When Gd1 H9 Re1 [P63/mmc] is calculated with r²SCAN, the electron DOS effective mass is 2.8 m_0, the Nc at 300 K is 1.1e+20 per cm³, the spacing of the two lowest conduction bands in the spin channel of the CBM is 0.08 eV, the hole effective mass mp* is 3.3 m_0, the effective hole mass for density of states calculations is 7.8 m_0 and the valence band effective density of states Nv at 300 K is 5.5e+20 per cm³.
We ran r2SCAN+U on BaWF6 [C2/m] and found that its per-atom electron population of the occupied Ba(5p) states is 6.0, its occupied Ba 5p band centre relative to the VBM is -12.25 eV, its per-atom electron population of the occupied W(5d) states is 3.3, its occupied W 5d band centre relative to the VBM is -4.12 eV, its per-atom electron population of the occupied F(2p) states is 5.6 and its occupied F 2p band centre relative to the VBM is -5.04 eV.
We ran HSE on FeTiMoO6 [P42nm] and found that its size of the largest magnetic moment inside any iron atomic sphere is 3.57 Bohr magnetons.
When CsRb2CuCl5 [Ibam] is calculated with r2SCAN+rVV10, the electron mass parallel to the c-axis is 30 m_0 and the conduction-band effective mass along a is 39 m_0.